Simulation summary

Ni (space group Fm-3m), open step along [11-2] on the (111) surface, unreconstructed, one layer high, from the vicinal (354) surface with terraces 9.8 Å wide by RPBE on rescaled PBEsol geometries (remark: such dipoles came out smaller than the few measured ones) -> dipole moment per step-edge period μ$_{step}$ (positive for a work function decrease) 0.290 D
Pt (space group Fm-3m), open step along [11-2] on the (111) surface, unreconstructed, one layer high, from the vicinal (354) surface with terraces 11.1 Å wide by r²SCAN+rVV10 on rescaled PBEsol geometries (remark: such dipoles came out smaller than the few measured ones) -> dipole moment per step-edge period μ$_{step}$ (positive for a work function decrease) 0.285 D